First-principles data

formula; space group; system; functional; remark; result
SrSnP2O8; C2/m; -; DFT-r2SCAN; -; electron effective mass 0.63 m_e
V4Mo; R-3m; pressure: 8 GPa; DFT-r2SCAN; without LO-TO splitting; highest zone-center phonon 282 cm-1